First-principles data

formula; space group; theory; result
Pd3In2P; Cmcm; r2SCAN; "average partial charge on palladium by Bader partitioning -0.37 e; average partial charge on indium by Bader partitioning 0.62 e; average partial charge on phosphorus by Bader partitioning -0.13 e"
Rb3Ag2NpBr9; P-3m1; r2SCAN+U; "average partial charge on rubidium by Bader partitioning 0.89 e; average partial charge on silver by Bader partitioning 0.54 e; average partial charge on neptunium by Bader partitioning 2.13 e; average partial charge on bromine by Bader partitioning -0.65 e"